DFT results

formula & symmetry & case & functional & volume per atom [Å^3/atom] \\
\hline
CuAlTe$_{1.25}$S$_{0.75}$ & #122 & random substitutional alloy & r2SCAN+rVV10 & 23.4 \\
TlCrTe$_2$ & #164 & - & r2SCAN+rVV10 & 28.4 \\
ZnGeAs$_{1.25}$P$_{0.75}$ & #122 & random substitutional alloy & r²SCAN & 21.5 \\
AgAlS$_{1.25}$Se$_{0.75}$ & #122 & random substitutional alloy & r²SCAN & 22.4 \\